DFT results

atomic Ru adsorbed on Ru(0001) precovered with 3.9 CO per nm², periodic surface cell of 1.02 square nanometres; rev-vdW-DF2; shortest Ru-Ru bond length at the adsorbate/surface interface 2.37 Å